Computed values

## Al3Sc in Pm-3m, randomly placed interstitial F atoms, 2.9 per 100 lattice sites, atoms at rest, averaged over directions
LDA + Kubo-Greenwood on PBEsol geometries results
remark: not checked against measurements; the interstitials may not be on their most stable site
residual electrical resistivity: 36.2 μΩ·cm
ratio of residual resistivity ρ0 to defect content: 13 μΩ cm per % of sites

## tungsten in Im-3m, cubic, random distribution of I on the W sublattice, 3.0 per 100 lattice sites, atoms at rest, averaged over directions
PBEsol + Kubo-Greenwood results
remark: spin-orbit coupling, which is left out, would probably raise it
residual electrical resistivity: 31.9 μΩ·cm
ratio of residual resistivity ρ0 to defect content: 11 μΩ cm per % of sites

## TiSi2 in Fddd, randomly placed S atoms on Si sites, 11.9 per 100 lattice sites, or 18% of the Si sites, atoms at rest, averaged over directions
LDA + Kubo-Greenwood on PBEsol geometries results
residual electrical resistivity: 91.0 μΩ·cm
ratio of residual resistivity ρ0 to defect content: 7.6 μΩ cm per % of sites